When ZnGa3Si4 (Imm2) (on the lattice of ZnGa3Al4) is calculated with LDA, the density of electronic states g(E) within roughly 0.2 eV on either side of the Fermi level is 0.389 states/eV per atom.